{"compound": "Sc2InGaSi4O14", "space_group": "No. 5", "method": "WC", "calculated E_gap [eV]": 3.86}